{"formula": "Zn2Be2Te3Se", "sg": "Pm, No. 6", "xc": "HSE06", "remark": "doubtful: it includes the strain energy of another functional's geometry", "mixing energy relative to BeZnTe2 and BeZnSe2 in the Pmc21 structure [meV/atom]": 30.65}